DFT results

r²SCAN+rVV10 run on P6/mmm ZrB2(0001) on P-3m1 SrZn2P2(0001) (remark: this method failed a lab check: work of separation) finished: interfacial work of separation = 2.62 J m⁻²
r²SCAN+rVV10 run on P42/mnm MgF2(100) on C2/m Ga2O3(100) finished: interfacial work of separation = 0.734 J m⁻², minimum distance across the interface d_min = 1.95 Å, dipole potential step across the interface = 1.20 eV
r²SCAN+rVV10 run on film of SrAg5 (0001) on AlInP2 (100) [zincblende (110)] (remark: this method failed a lab check: work of separation) finished: interfacial work of separation = 1.36 J m⁻²
r²SCAN+rVV10 run on film of HfN (100) on Lu2Si2O7 (110), lattice match 2 (remark: this method failed a lab check: work of separation) finished: interfacial work of separation = 1.77 J m⁻²